DFT results

## Pb₇SnS₈ in Fm3̄m
r²SCAN0 results
calculated minimum direct energy gap: 1.119 eV

## Ca2ScTaO6 in P4/mmm
HSEsol results
calculated minimum direct energy gap: 4.457 eV

## YAlO3 in R-3c, on the lattice of PrAlO3
PBEsol+U results
calculated minimum direct energy gap: 5.011 eV

## lanthanum diselenide in Immm, +1.5% equibiaxial strain in (010)
DFT-PBEsol results
calculated minimum direct energy gap: 1.153 eV

## tetragonal silicon disulfide in I4̄2d
GW (G₀W₀@r²SCAN) results
calculated minimum direct energy gap: 4.841 eV

## CuZnCl3 in Cmc21
rVV10 results
calculated minimum direct energy gap: 0.999 eV

## GaAl₂P₂As in I4̄m2, ε = +4.5% along [110], all other strain components zero
DFT-HSE06 results
calculated minimum direct energy gap: 2.305 eV

## ordered Mg₀.₇₅Hg₀.₂₅Se in R3̄m
LDA+U results
remark: doubtful: the gap is so narrow that the bands may be crossed or inverted
calculated minimum direct energy gap: 0.482 eV

## RbK2NaBr4 in P2/m
DFT-r2SCAN results
calculated minimum direct energy gap: 4.818 eV

## Cu2CdSiSSe3 in Cm, -0.8% uniaxial strain along [100]
DFT-r2SCAN results
calculated minimum direct energy gap: 0.933 eV

## hexagonal mercuric oxide, +3% equibiaxial strain in (112̄0)
HSE06+D3(BJ) results
calculated minimum direct energy gap: 2.974 eV
E_strain: 5.733 meV/atom
mean in-plane stress (negative in compression): 1.797 GPa

## ZnN6 in P21/c
Hartree-Fock results
calculated minimum direct energy gap: 12.94 eV

## ZnTeO₄ in P2/c, +2.4% equibiaxial strain in (010)
DFT-HSE06 results
calculated minimum direct energy gap: 2.861 eV
E_strain: 10.62 meV/atom
mean in-plane stress (negative in compression): 6.181 GPa

## NaAgCdGeO₄ in I4̄, keeping the NaAgCdPbO₄ lattice
DFT-PBEsol results
calculated minimum direct energy gap: 0.644 eV

## SbN₉ in R3̄, under 2 GPa
ωB97X results
calculated minimum direct energy gap: 7.816 eV

## Ba2PCl in R-3m
DFT-PBEsol results
calculated minimum direct energy gap: 1.025 eV